First-principles data

Q: What does r2SCAN-D4/SMD//B3LYP-D4 give for the aqueous reaction H2O + SiF3(CH2OH) → CH3OH + SiF3(OH) (undissociated molecules at 1 mol/L in pure water, no explicit solvent) (remark: checked against only a few measurements)?
A: The reaction Gibbs energy ΔrG at 25 °C is -115.3 kJ/mol.

Q: What does PBE0-D3(BJ)/SMD//B3LYP-D4 give for the aqueous reaction H2O + H16GeSi9 (SMILES [SiH2]1[SiH]2[SiH2][SiH]3[SiH2][SiH]1[SiH2][GeH]([SiH2]2)[SiH2]3) → H18GeOSi9 (SMILES O[SiH2][SiH]1[SiH2][SiH]2[SiH2][GeH2][SiH2][SiH]([SiH2]1)[SiH2]2) (undissociated molecules at 1 mol/L in pure water, no explicit solvent) (remark: checked against only a few measurements)?
A: The reaction Gibbs energy ΔrG at 25 °C is 1.1 kJ/mol.

Q: What does LC-ωPBE-D3(BJ)/SMD//B3LYP-D4 give for the aqueous reaction HF + GeH2F(SiH3) → GeH2F2 + SiH4 (undissociated molecules at 1 mol/L in pure water, no explicit solvent) (remark: checked against only a few measurements; the continuum hydrates HF too weakly)?
A: The reaction Gibbs energy ΔrG at 25 °C is -52.1 kJ/mol.

Q: What does r2SCAN-D4/SMD//B3LYP-D4 give for the reaction H2O2 + GeF3(NH2) → NH3 + GeF3(OOH) in aqueous solution (undissociated molecules at 1 mol/L in pure water, no explicit solvent) (remark: checked against only a few measurements)?
A: The reaction Gibbs energy ΔrG at 25 °C is 26.1 kJ/mol.

Task: estimate the ωB97M-V/C-PCM//B3LYP-D4 result for the reaction H2O2 + Hf(OH)3(NH2) → NH3 + Hf(OH)3(OOH) in aqueous solution (undissociated molecules at 1 mol/L in pure water, no explicit solvent) (remark: checked against only a few measurements).
Answer: reaction Gibbs energy ΔrG at 25 °C -73.5 kJ/mol

Task: estimate the ωB97M-V/C-PCM//B3LYP-D4 result for the reaction NH2OH + SiH(OH)2(GeH3) → SiH(OH)2(ONH2) + GeH4 in aqueous solution (undissociated molecules at 1 mol/L in pure water, no explicit solvent) (remark: checked against only a few measurements).
Answer: reaction Gibbs energy ΔrG at 25 °C -101.6 kJ/mol

Q: What does PBE0-D3(BJ)/SMD//B3LYP-D4 give for the aqueous reaction HF + [SiF3(SiH2BH3)]⁻ → SiF4 + [SiH3(BH3)]⁻ (undissociated molecules at 1 mol/L in pure water, no explicit solvent) (remark: checked against only a few measurements; the continuum hydrates HF too weakly; continuum solvation is poor at so high a charge)?
A: The reaction Gibbs energy ΔrG at 25 °C is -89.4 kJ/mol.

Task: estimate the LC-ωPBE-D3(BJ)/SMD//B3LYP-D4 result for the reaction S(O)2(OH)(OOH) + SiH3(GeH3) → H2SO4 + GeH2(OH)(SiH3) in aqueous solution (undissociated molecules at 1 mol/L in pure water, no explicit solvent) (remark: checked against only a few measurements).
Answer: reaction Gibbs energy ΔrG at 25 °C -377.6 kJ/mol

Task: estimate the r2SCAN-D4/SMD//B3LYP-D4 result for the aqueous reaction HCl + In(OH)2(OInCl2(H2O))(H2O) → InCl3(H2O) + In(OH)3(H2O) (undissociated molecules at 1 mol/L in pure water, no explicit solvent) (remark: checked against only a few measurements).
Answer: reaction Gibbs energy ΔrG at 25 °C -35.1 kJ/mol

Q: What does r2SCAN-D4/SMD//B3LYP-D4 give for the aqueous reaction HF + GeF2(OH)(GeH3) → GeH4 + GeF3(OH) (undissociated molecules at 1 mol/L in pure water, no explicit solvent) (remark: checked against only a few measurements; the continuum hydrates HF too weakly)?
A: The reaction Gibbs energy ΔrG at 25 °C is 3.8 kJ/mol.

Task: estimate the r2SCAN-D4/SMD//B3LYP-D4 result for the reaction S(O)2(OH)(OOH) + Ge(GeH3)4 → H2SO4 + Ge(GeH3)3(OGeH3) in aqueous solution (undissociated molecules at 1 mol/L in pure water, no explicit solvent) (remark: checked against only a few measurements).
Answer: reaction Gibbs energy ΔrG at 25 °C -337.7 kJ/mol

Q: What does ωB97M-V/C-PCM//B3LYP-D4 give for the reaction HF + Si(OH)(GeH3)2(SiH3) → SiF(OH)(GeH3)(SiH3) + GeH4 in aqueous solution (undissociated molecules at 1 mol/L in pure water, no explicit solvent) (remark: checked against only a few measurements)?
A: The reaction Gibbs energy ΔrG at 25 °C is -119.4 kJ/mol.

Q: What does ωB97M-V/SMD//B3LYP-D4 give for the reaction H2O2 + Zr(OH)(OSiH3)3 → Zr(OH)(OOH)(OSiH3)2 + SiH3(OH) in aqueous solution (undissociated molecules at 1 mol/L in pure water, no explicit solvent) (remark: checked against only a few measurements)?
A: The reaction Gibbs energy ΔrG at 25 °C is 13.3 kJ/mol and the electronic energy of reaction is 10.5 kJ/mol.

Q: What does DLPNO-CCSD(T)/CBS//B3LYP-D4 plus ωB97M-V/SMD solvation give for the aqueous reaction between SiF(NH2)2(N(SiH3)2) and H2O2 yielding SiF(NH2)2(OOH) plus SiH3(NHSiH3) (undissociated molecules at 1 mol/L in pure water, no explicit solvent) (remark: checked against only a few measurements)?
A: The reaction Gibbs energy ΔrG at 25 °C is -19.6 kJ/mol.

Q: What does ωB97M-V/SMD//B3LYP-D4 give for the aqueous reaction H15FSi10 (SMILES F[SiH]1[SiH]2[SiH2][SiH]3[SiH2][SiH]([SiH2]2)[SiH2][SiH]1[SiH2]3) + S(O)2(OH)(OOH) → H15FOSi10 (SMILES F[SiH]1O[SiH]2[SiH2][SiH]3[SiH2][SiH]([SiH2]2)[SiH2][SiH]1[SiH2]3) + H2SO4 (undissociated molecules at 1 mol/L in pure water, no explicit solvent) (remark: checked against only a few measurements)?
A: The reaction Gibbs energy ΔrG at 25 °C is -522.4 kJ/mol and the electronic energy of reaction is -526.7 kJ/mol.

Task: estimate the DLPNO-CCSD(T)/CBS//B3LYP-D4 plus ωB97M-V/SMD solvation result for the reaction H2O2 + SiF(OH)2(CH2SiH3) → H2O + SiF(OH)2(OCH2SiH3) in aqueous solution (undissociated molecules at 1 mol/L in pure water, no explicit solvent) (remark: checked against only a few measurements).
Answer: reaction Gibbs energy ΔrG at 25 °C -308.5 kJ/mol

Task: estimate the ωB97M-V/SMD//B3LYP-D4 result for the reaction SiHF2(SiH3) + NH2OH → SiF2(ONH2)(SiH3) + H2 in aqueous solution (undissociated molecules at 1 mol/L in pure water, no explicit solvent) (remark: checked against only a few measurements).
Answer: reaction Gibbs energy ΔrG at 25 °C -79.2 kJ/mol and electronic energy of reaction -78.2 kJ/mol

Task: estimate the LC-ωPBE-D3(BJ)/SMD//B3LYP-D4 result for the reaction H2O2 + Ge(OH)2(GeH3)(OGeH3) → Ge(OH)2(OOH)(GeH3) + GeH3(OH) in aqueous solution (undissociated molecules at 1 mol/L in pure water, no explicit solvent) (remark: checked against only a few measurements).
Answer: reaction Gibbs energy ΔrG at 25 °C 13.5 kJ/mol

Task: estimate the ωB97M-V/C-PCM//B3LYP-D4 result for the aqueous reaction HCl + GeF3(NH2) → NH3 + GeF3Cl (undissociated molecules at 1 mol/L in pure water, no explicit solvent) (remark: checked against only a few measurements).
Answer: reaction Gibbs energy ΔrG at 25 °C -15.1 kJ/mol

Task: estimate the LC-ωPBE-D3(BJ)/SMD//B3LYP-D4 result for the aq. reaction forming Ti(NH2)4 plus Ti(NH2)3(OOH) from H2O2 plus Ti(NH2)3(NHTi(NH2)3) (undissociated molecules at 1 mol/L in pure water, no explicit solvent) (remark: checked against only a few measurements).
Answer: reaction Gibbs energy ΔrG at 25 °C -48.7 kJ/mol